Simulation summary

Task: estimate the DFT-PBEsol result for Pt_4 cluster on the clean Ti-terminated TiN(111) surface (unreacted with the surface) (remark: the same calculation in r2SCAN+rVV10 missed its lab check; includes a change of the slab's own moment; a larger cell may hold a lower, longer shape; the slab's magnetism may be an artefact).
Answer: energy of the heaped or upright form less the flat-lying form 2.92 eV